First-principles data

Task: estimate the DFT-r2SCAN result for Ni$_{2}$FeLa (P6$_{3}$/mmc).
Answer: ⟨ε$_{2}$^inter⟩ (800–2500 nm) 38

Task: estimate the DFT-r2SCAN result for In$_{3}$Pd$_{12}$Co (P4/mmm).
Answer: density of states at the Fermi energy 0.78 per eV per atom

Q: What does r²SCAN+rVV10 give for Sc$_{3}$LiI$_{8}$ (R$\bar{3}$m)?
A: The enthalpy of formation is -1.38 eV per atom.

Task: estimate the r²SCAN+rVV10 result for C$_{14}$H$_{10}$N$_{4}$ (P$\bar{1}$).
Answer: average Bader volume of C 10.1 Å^3, average Bader volume of H 5.9 Å^3 and average Bader volume of N 14.2 Å^3

Q: What does DFT-r2SCAN give for Pd$_{8}$MgTe$_{2}$ (C2/m)?
A: The σ$_{abs}$/V for a small spherical nanoparticle in water at λ = 400–700 nm is 17 μm²/μm³ and the σ$_{abs}$/V for a small spherical nanoparticle in water at λ = 700–1350 nm is 4.6 μm²/μm³.

Task: estimate the r²SCAN shifted to the HSE06 gap result for YGaO3 (P63/mmc).
Answer: n$_{∞}$ 1.91, high-frequency dielectric constant 3.63, refractive index at 589 nm 1.94, optical birefringence (λ → ∞) 0.024, birefringence (λ = 589 nm) 0.025 and V-number 43

Task: estimate the DFT-r2SCAN result for Sr2Zn5Al (Cmcm).
Answer: plasma energy ħω_p 3.57 eV, rms Fermi velocity ⟨v_F²⟩^(1/2) 4.39 ×10⁵ m/s, λ × ρ$_{0}$ 18.3 ×10⁻¹⁶ Ω m², ω$_{p}$,min 2.80 eV, highest plasma frequency ω$_{p}$ in any direction 4.13 eV and ρλ product along the best axis 14.0 ×10⁻¹⁶ Ω m²

Task: estimate the DFT-r2SCAN result for ZnSc$_{2}$N (Cmcm).
Answer: optical reflectivity R at 450 nm 43 %, optical reflectivity R at 550 nm 43 %, optical reflectivity R at 633 nm 50 % and optical reflectivity R at 650 nm 51 %

Q: What does DFT-r2SCAN give for Ca8Pd2Au3 (Cmmm)?
A: The electric field gradient (EFG) V$_{zz}$ at palladium nuclei is -2.19 ×10²¹ V/m², the Pd quadrupolar asymmetry parameter η$_{Q}$ is 0.04, the absolute value of the nuclear quadrupole coupling constant of palladium is 35.0 MHz and the highest zero-field quadrupole resonance frequency of the Pd nuclei is 10.5 MHz.

Q: What does DFT-r2SCAN give for Zn$_{4}$Ni$_{5}$Co (P4/mmm)?
A: The average Bader volume of Co is 10.7 Å^3, the average Bader volume of Ni is 11.8 Å^3 and the average Bader volume of Zn is 11.1 Å^3.

Task: estimate the DFT-HSE06 result for TlFeUSe3 (Cmcm).
Answer: theoretical bandgap E$_{g}$ for a single spin orientation 2.96 eV

Task: estimate the DFT-r2SCAN result for NbTaC (Pnma).
Answer: theoretical VBM–CBM gap 0.00 eV

Q: What does DFT-r2SCAN give for Sr2Ga5Sn (Cmcm)?
A: The DOS at E$_{F}$ with SOC is 0.30 per eV per atom.

Task: estimate the DFT-r2SCAN result for ZrSnO4 (C2/c).
Answer: enthalpy of formation -2.74 eV per atom

Q: What does DFT-r2SCAN give for Cu$_{2}$Ni$_{3}$La (Cmmm)?
A: The imaginary dielectric function ε$_{2}$ (interband only) at 3 eV is 9.9 and the imaginary dielectric function ε$_{2}$ (interband only) at 5 eV is 7.6.

Task: estimate the DFT-r2SCAN result for LuTlSiS$_{4}$ (P2$_{1}$2$_{1}$2$_{1}$).
Answer: electric field gradient (EFG) V$_{zz}$ at thallium nuclei 6.95 ×10²¹ V/m², Tl quadrupolar asymmetry parameter η$_{Q}$ 0.10, electric field gradient (EFG) V$_{zz}$ at lutetium nuclei 8.78 ×10²¹ V/m², Lu quadrupolar asymmetry parameter η$_{Q}$ 0.80, absolute value of the nuclear quadrupole coupling constant of lutetium 741 MHz and highest zero-field quadrupole resonance frequency of the Lu nuclei 148 MHz

Task: estimate the r²SCAN+rVV10 result for Al$_{2}$InKCl$_{8}$ (R$\bar{3}$).
Answer: electric field gradient (EFG) V$_{zz}$ at potassium nuclei -1.41 ×10²¹ V/m², K quadrupolar asymmetry parameter η$_{Q}$ 0.00, absolute value of the nuclear quadrupole coupling constant of potassium 2.06 MHz, highest zero-field quadrupole resonance frequency of the K nuclei 1.03 MHz, electric field gradient (EFG) V$_{zz}$ at indium nuclei 0.67 ×10²¹ V/m² and In quadrupolar asymmetry parameter η$_{Q}$ 0.00

Q: What does DFT-r2SCAN give for Sn$_{23}$Co$_{6}$Y$_{7}$ (P$\bar{3}$m1)?
A: The N_4d(E$_{F}$) of Y in states/(eV·Y atom) is 0.26, the N_3d(E$_{F}$) of Co in states/(eV·Co atom) is 0.52, the N_5s(E$_{F}$) of Sn in states/(eV·Sn atom) is 0.032 and the N_5p(E$_{F}$) of Sn in states/(eV·Sn atom) is 0.14.

Task: estimate the DFT-r2SCAN result for LaCo2Sb2 (P4/nmm).
Answer: optical reflectivity R at 450 nm 41 %, optical reflectivity R at 550 nm 40 %, optical reflectivity R at 633 nm 43 % and optical reflectivity R at 650 nm 43 %

Task: estimate the DFT-HSE06 result for Mg4MnSe5 (Cm).
Answer: theoretical VBM–CBM gap 3.43 eV

Q: What does r²SCAN+rVV10 give for CdBiRbSe$_{3}$ (P2$_{1}$/m)?
A: The theoretical smallest valence-to-conduction band separation at the same k-point is 2.06 eV and the theoretical SOC-corrected band gap is 1.27 eV.

Q: What does DFT-r2SCAN give for Mo$_{4}$NbHf (F$\bar{4}$3m)?
A: The theoretical VBM–CBM gap is 0.00 eV.

Task: estimate the DFT-r2SCAN result for GaTi$_{6}$As$_{2}$ (P$\bar{6}$2m).
Answer: incompressibility 141 GPa

Q: What does r²SCAN+rVV10 give for TlRbSiSeS$_{2}$ (C2/m)?
A: The energy above hull (E$_{hull}$) is 2 meV per atom, the cohesive energy of the solid is 3.78 eV per atom, the ρ is 4.45 g cm⁻³ and the formation energy with SOC is -0.946 eV per atom.

Task: estimate the DFT-r2SCAN result for Pt$_{6}$RhLa$_{2}$B (R$\bar{3}$m).
Answer: enthalpy of formation -0.83 eV per atom

Q: What does r²SCAN+rVV10 give for InRhBa$_{2}$ (Cm)?
A: The ρ is 5.21 g cm⁻³.

Q: What does r²SCAN+rVV10 give for NpZn$_{2}$RbCl$_{8}$ (R$\bar{3}$)?
A: The magnetization M is 0.33 μ_B/atom.

Q: What does r²SCAN+rVV10 give for manganese selenophosphate (C2/m)?
A: The Pugh ratio (K/G) is 1.74, the compressional wave velocity is 3.38 km s⁻¹, the transverse elastic wave velocity v$_{t}$ is 1.93 km s⁻¹, the Debye velocity is 2.14 km s⁻¹, the θ$_{Debye}$ is 222 K and the minimum lattice thermal conductivity is 0.49 W/m·K.

Q: What does DFT-r2SCAN give for MoSc (P4/nmm)?
A: The optical reflectivity R at 450 nm is 49 %, the optical reflectivity R at 550 nm is 53 %, the optical reflectivity R at 633 nm is 55 % and the optical reflectivity R at 650 nm is 56 %.

Q: What does r²SCAN+U shifted to the HSE06 gap give for MgCr2Sb2(PO4)4 (P-1)?
A: The n$_{∞}$ is 1.75, the high-frequency dielectric constant is 3.05, the refractive index at 589 nm is 1.78, the optical birefringence (λ → ∞) is 0.074, the birefringence (λ = 589 nm) is 0.084 and the V-number is 35.

Task: estimate the DFT-r2SCAN result for ZnAg$_{4}$Pd$_{5}$ (P4/mmm).
Answer: theoretical VBM–CBM gap 0.00 eV

Q: What does DFT-r2SCAN give for Zn$_{3}$Cu$_{2}$Sc$_{2}$ (C2/m)?
A: The distance between the nearest copper and zinc atoms is 2.48 Å and the distance between the nearest scandium and copper atoms is 2.66 Å.